Computed values

Calculations on Ta5CrFe4 [P4/mmm, No. 123] with DFT (r2SCAN) yield an absorptive part ε2 of the interband dielectric function averaged from 800 to 2500 nm of 34.

With DFT (r2SCAN), we obtain for ZrTa2Tc3 [P4/mmm, No. 123] an absorptive part ε2 of the interband dielectric function averaged from 800 to 2500 nm of 14.

Calculations on Ti4AgSi4 [C2/m, No. 12] with DFT (r2SCAN) yield an absorptive part ε2 of the interband dielectric function averaged from 800 to 2500 nm of 37.

With DFT (r2SCAN), we obtain for Sc2Au2Sn [P4/mbm, No. 127] an absorptive part ε2 of the interband dielectric function averaged from 800 to 2500 nm of 37.

Calculations on BaPtSn [C2/m] with DFT (r2SCAN) yield an absorptive part ε2 of the interband dielectric function averaged from 800 to 2500 nm of 24.

Calculations on Mg2Rh5SiB2 [P4/mbm] with DFT (r2SCAN) yield an absorptive part ε2 of the interband dielectric function averaged from 800 to 2500 nm of 32.

Calculations on CaLaNi4Ge4 [P4/mmm] with DFT (r2SCAN) yield an absorptive part ε2 of the interband dielectric function averaged from 800 to 2500 nm of 24.

Calculations on ScAlSi2 [I-4m2, No. 119] with DFT (r2SCAN) yield an absorptive part ε2 of the interband dielectric function averaged from 800 to 2500 nm of 43.

With DFT (r2SCAN), we obtain for LaRuGa [Pnma, No. 62] an absorptive part ε2 of the interband dielectric function averaged from 800 to 2500 nm of 31.

With DFT (r2SCAN), we obtain for Sc2PtGa3 [Fmmm, No. 69] an absorptive part ε2 of the interband dielectric function averaged from 800 to 2500 nm of 25.

With DFT (r2SCAN), we obtain for Y3RhIr2InSn2 [Amm2, No. 38] an absorptive part ε2 of the interband dielectric function averaged from 800 to 2500 nm of 28.

With DFT (r2SCAN), we obtain for CaRuGa2 [Pnma] an absorptive part ε2 of the interband dielectric function averaged from 800 to 2500 nm of 28.

With DFT (r2SCAN), we obtain for ZrNb2P [Cmcm, No. 63] an absorptive part ε2 of the interband dielectric function averaged from 800 to 2500 nm of 33.

Calculations on La2Pt2Te [I4/mmm] with r2SCAN+rVV10 yield an absorptive part ε2 of the interband dielectric function averaged from 800 to 2500 nm of 14.

Calculations on Dy3Ru2Ge3 [Cmcm] with DFT (r2SCAN) yield an absorptive part ε2 of the interband dielectric function averaged from 800 to 2500 nm of 26.

Calculations on W3Mo13 [Amm2, No. 38] with DFT (r2SCAN) yield an absorptive part ε2 of the interband dielectric function averaged from 800 to 2500 nm of 19.

With DFT (r2SCAN), we obtain for Zr6MoIn5 [P2/m, No. 10] an absorptive part ε2 of the interband dielectric function averaged from 800 to 2500 nm of 38.

Calculations on TaAlGe [F222] with DFT (r2SCAN) yield an absorptive part ε2 of the interband dielectric function averaged from 800 to 2500 nm of 19.

Calculations on CaNbRh [P4/nmm, No. 129] with r2SCAN+rVV10 yield an absorptive part ε2 of the interband dielectric function averaged from 800 to 2500 nm of 38.

Calculations on Ba2CaPd4Sb3 [P-4m2, No. 115] with r2SCAN+rVV10 yield an absorptive part ε2 of the interband dielectric function averaged from 800 to 2500 nm of 21.

Calculations on LaIrPN [P4/nmm] with DFT (r2SCAN) yield an absorptive part ε2 of the interband dielectric function averaged from 800 to 2500 nm of 12.

With DFT (r2SCAN), we obtain for LaYNi2P2 [P-3m1, No. 164] an absorptive part ε2 of the interband dielectric function averaged from 800 to 2500 nm of 19.

With DFT (r2SCAN), we obtain for Mn2CoRu [P4/mmm] an absorptive part ε2 of the interband dielectric function averaged from 800 to 2500 nm of 48.

With DFT (r2SCAN), we obtain for SrPtGaAl2 [I4mm, No. 107] an absorptive part ε2 of the interband dielectric function averaged from 800 to 2500 nm of 28.